{"formula": "As1 Li4 O6 V1", "sg": "No. 5", "xc": "PBE", "lattice constant a [Å]": 5.149, "lattice constant b [Å]": 8.900, "lattice constant c [Å]": 5.094, "density [g/cm³]": 3.778, "mean distance to the nearest neighbour [Å]": 1.992, "mean distance from As to its 6 nearest neighbours [Å]": 2.042}